Computed values

1. RuSi (Pm-3m), La(Ru): RPBE on r2SCAN geometries (remark: not checked against measurements) solution energy of La relative to bulk La and bulk Ru 5.50 eV
2. MoC (P-6m2), Zn(C): RPBE on r2SCAN geometries (remark: not checked against measurements) Zn impurity formation energy, referenced to bulk Zn and diamond 5.67 eV
3. interstitially incorporated Sb in amorphous Ta₅₀C₂₅N₂₅, seeded in the largest open-volume sites and relaxed, site-averaged: PBEsol on r2SCAN geometries (remark: not checked against measurements; a learned potential made the glass) insertion energy relative to bulk Sb 1.67 eV
4. WC (P-6m2), Clᵢ, lowest-energy site, Cl referenced to HCl with H₂ as by-product: RPBE on rescaled r2SCAN geometries (remark: not checked against measurements; the small cell strains the interstitial, raising its energy) solution energy without ZPE correction 9.68 eV, ΔE_sol (with r2SCAN ZPE correction) 9.71 eV
5. OsAl (Pm-3m), Arᵢ, lowest-energy configuration, first shell of Ar: 4 Al + 2 Os, host Os no longer on lattice sites, Ar chemical potential from Ar gas: PBEsol on rescaled r2SCAN geometries (remark: not checked against measurements; the small cell strains the interstitial, raising its energy) solution energy without ZPE correction 12.01 eV, ΔE_sol (with r2SCAN ZPE correction) 12.06 eV
6. RhSi (Pnma), Au(Si), Δμi ≤ 0 and vacancy E_f ≥ 0 as the only bounds on the rich limits, no limits from other compounds: RPBE on r2SCAN geometries (remark: not checked against measurements) dissolution energy of Au from bulk Au (Rh-rich) 1.55 eV, dissolution energy of Au from bulk Au (Si-rich) 3.13 eV
7. interstitially incorporated Ru in amorphous Ge₂As₃Se₅, charge q = +4, EF − E_VBM = Eg/2, mean of the per-cell minimum-energy sites: DD-PBE0 on r2SCAN geometries (remark: not checked against measurements; a learned potential made the glass; charge or spin leaves the guest in some cells; the guest binds to a flaw of the glass in some cells) E_sol vs. isolated Ru atom -2.73 eV
8. single Ni interstitial in amorphous SiOₓ, x = 1.5, charge q = +2, EF − E_VBM = Eg/2, mean of the per-cell minimum-energy sites: HSE06 on r2SCAN geometries (remark: not checked against measurements; the glass is a bond-switching model; this method may prefer other sites) E_sol vs. isolated Ni atom 1.04 eV
9. Al (Fm-3m), Iᵢ, kick-out geometry (lowest energy), I in the Al site with the ejected Al nearby, 13 Al neighbours of I, host Al moved off lattice positions, I source HI, by-product H₂: RPBE on rescaled r2SCAN geometries (remark: not checked against measurements; the small cell strains the interstitial, raising its energy) solution energy without ZPE correction 5.87 eV, ΔE_sol (with r2SCAN ZPE correction) 5.88 eV
10. Ti₅Si₃ (P6₃/mcm), Be(Ti), lowest-energy inequivalent site, rich limits bounded by the elemental phases or spontaneous vacancy formation, competing compounds not considered: r2SCAN meta-GGA (remark: not checked against measurements) dissolution energy of Be from bulk Be (Ti-rich) 1.87 eV, dissolution energy of Be from bulk Be (Si-rich) 0.56 eV
11. Ta₂N (P-31m), one Br atom captured by the Ta monovacancy, Br adjacent to 7 Ta and 4 N, including the cost of creating the Ta vacancy, relative to gas-phase Br₂ and pure tantalum: RPBE on rescaled r2SCAN geometries (remark: not checked against measurements) solution energy without ZPE correction 4.46 eV, ΔE_sol (with r2SCAN ZPE correction) 4.48 eV
12. AuAl₂ (Fm-3m), Re(Au): r2SCAN meta-GGA (remark: not checked against measurements) solution energy of Re relative to bulk Re and bulk Au 2.17 eV
13. TaC (Fm-3m), Rhᵢ: PBEsol on r2SCAN geometries (remark: not checked against measurements) heat of solution of Rh from bulk rhodium 8.36 eV
14. WN (Pm-3m), Ir(N), Δμi ≤ 0 and vacancy E_f ≥ 0 as the only bounds on the rich limits, no limits from other compounds: RPBE on r2SCAN geometries (remark: not checked against measurements) dissolution energy of Ir from bulk Ir (W-rich) 3.18 eV, dissolution energy of Ir from bulk Ir (N-rich) 3.66 eV
15. Mo2C (Pbcn), Be on C's site: PBEsol on r2SCAN geometries (remark: not checked against measurements) Be impurity formation energy, referenced to bulk Be and diamond 2.11 eV
16. V₂AlC (P6₃/mmc), Cdᵢ: PBEsol on r2SCAN geometries (remark: not checked against measurements; it pushes an atom of Al off its site) heat of solution of Cd from bulk cadmium 4.63 eV
17. NiSi (Pnma), Pᵢ, P replaces Si, displaced Si sits on a Ni site, displaced Ni goes off-lattice (lowest-energy site), 5 Ni/2 Si neighbours, P delivered from PH₃ with H₂ evolved: r2SCAN meta-GGA (remark: not checked against measurements; the lowest interstitial has a host atom off its site, which may take a high barrier to reach; in the undisturbed crystal it would dissolve less, bind to vacancies much more strongly and perhaps move faster) solution energy without ZPE correction 2.77 eV, zero-point-corrected energy of solution ΔE_sol 2.59 eV
18. Ti₂AlC (P6₃/mmc), Cr(Ti): PBEsol on r2SCAN geometries (remark: not checked against measurements) solution energy of Cr relative to bulk Cr and bulk Ti 1.18 eV
19. TaN (P-62m), interstitial V: PBEsol on r2SCAN geometries (remark: not checked against measurements; may not be converged with the cell's size) heat of solution of V from bulk vanadium 7.62 eV
20. PtAl2 (Fm-3m), V on Al's site, rich limits set by the pure elements or spontaneous vacancies, ignoring other compounds: optB86b-vdW on r2SCAN geometries (remark: not checked against measurements) dissolution energy of V from bulk V (Pt-rich) 0.30 eV, dissolution energy of V from bulk V (Al-rich) 1.63 eV
21. Ta (Im-3m), Fe(Ta): PBEsol on r2SCAN geometries (remark: not checked against measurements) heat of solution of Fe from bulk iron 0.06 eV
22. Ti₂AlN (P6₃/mmc), Reᵢ: r2SCAN meta-GGA (remark: not checked against measurements) heat of solution of Re from bulk rhenium 2.66 eV
23. borosilicate glass with four B to 15 Si (modelled as Si30B8O72), one HF molecule, at one cell's lowest site, centred 2.7 Å from the nearest atom of the undisturbed glass, closest contact H to O 1.73 Å: PBE0-D3(BJ) on r2SCAN+rVV10 geometries (remark: not checked against measurements; the glass is a bond-switching model) dissolution energy (referenced to the free gas, negative if favorable) -0.46 eV
24. TiTaN₂ (I4₁/amd), Pdᵢ, alloy with ordered site occupancies: RPBE on r2SCAN geometries (remark: not checked against measurements) heat of solution of Pd from bulk palladium 8.38 eV